With r2SCAN meta-GGA, we obtain for SnRhZr10Sb4 [I422, No. 97] a density of 7.72 g/cm³, an energy above competing phases of 24 meV/atom, a cohesive energy of 5.48 eV/atom and a states at Fermi level of 0.72 per eV per atom. With r²SCAN0, we obtain for Li2Ca2NdYF12 [P3] a density of 4.44 g/cm³ and an energy above competing phases of 34 meV/atom. With r2SCAN meta-GGA, we obtain for Ca7SnO8 [R3m] (no spin) a density of 3.86 g/cm³ and a cohesive energy of 5.44 eV/atom. Calculations on NiScSb [F-43m, No. 216] with r2SCAN meta-GGA yield a density of 6.01 g/cm³, an energy above competing phases of 601 meV/atom and a cohesive energy of 4.13 eV/atom.